Calculated properties

| formula | symmetry | system | method | remark | phonon resistivity ρph perpendicular to c at T = 300 K [micro-ohm cm] | phonon contribution to the c-axis resistivity at 300 K [micro-ohm cm] | electron-phonon coupling parameter | mean free path le of conduction electrons at 300 K [nm] |
|---|---|---|---|---|---|---|---|---|
| rhombohedral intermetallic BaCuZnIn | No. 160 | lattice parameters set to BaPtZnIn values | PBEsol | - | 29.34 | 85.33 | 0.648 | 5.609 |
| tetragonal intermetallic TaCu2Al | No. 123 | - | r2SCAN | doubtful | 34.78 | 21.60 | 0.460 | 4.353 |